DFT results

With PBEsol, we obtain for C at the coherent twin boundary of a Σ3 (111)[1-10] symmetric tilt bicrystal of fcc Ir (solute coverage 1.3 atoms/nm²) (remark: the same calculation in r2SCAN missed its lab check; the solute's site lies off the boundary plane) an E_seg at the most stable site (reference: most stable site in bulk Ir, negative = bound) of 0.01 eV.